Calculated properties

Q: What does vdW-DF2 give for the (100) surface of Ni4Au3 [I4/mmm] (5.5 Å film) (remark: doubtful: it includes the strain energy of another functional's geometry)?
A: The surface energy σ is 0.94 J/m^2.

Task: estimate the HSE06 result for the (010) surface of MgCoAs [Pnma] (9.8 Å film) (remark: doubtful: it includes the strain energy of another functional's geometry).
Answer: surface energy σ 1.19 J/m^2

Q: What does r2SCAN+SOC give for the (100) surface of TaNb2Mo5 [I4/mmm] (6.7 Å film)?
A: The surface energy σ is 2.99 J/m^2.

Task: estimate the PBEsol result for the (110) face of BCo2Ni [I-4] (11.8 Å thick film) (remark: doubtful: the cells may differ in a second way, such as a distortion that only some of them made, so their differences needn't come from the stated change).
Answer: surface energy σ 2.58 J/m^2

Q: What does HSE06 give for the (110) face of Cs2Pd3S4 [Fmmm] (5.4 Å thick film) (remark: doubtful: it includes the strain energy of another functional's geometry)?
A: The surface energy σ is 0.64 J/m^2.

Task: estimate the revTPSS result for the (110) face of AsCaMgSbSr [Cmc2_1] (8.7 Å thick film) (remark: doubtful: it includes the strain energy of another functional's geometry).
Answer: surface energy σ 0.90 J/m^2

Task: estimate the optB86b-vdW result for the (10-11) face of Ag3Pd [P6_3/mmc] (10.1 Å thick film) (remark: doubtful: it includes the strain energy of another functional's geometry).
Answer: surface energy σ 1.38 J/m^2

Q: What does r2SCAN give for the (010) face of CeIrSb [Pnma] (4.5 Å thick film)?
A: The surface energy σ is 1.04 J/m^2.

Q: What does PBEsol give for the (11-20) face of Cd2SSe2Zn [P3m1] (10.3 Å thick film)?
A: The surface energy σ is 0.36 J/m^2.

Task: estimate the PET-OMat-S (machine-learned potential) result for the (10-11) face of Co6Nb4Ta3 [R-3m] (8.4 Å thick film).
Answer: surface energy σ 2.58 J/m^2

Task: estimate the optB88-vdW result for the (11-20) face of AlAs2Ga4P3 [R3m] (7.8 Å thick film) (remark: doubtful: it includes the strain energy of another functional's geometry).
Answer: surface energy σ 0.85 J/m^2

Task: estimate the HSE06 result for the (100) face of Cl5Cs2Tl3 [C2/m] (6.7 Å thick film).
Answer: surface energy σ 0.16 J/m^2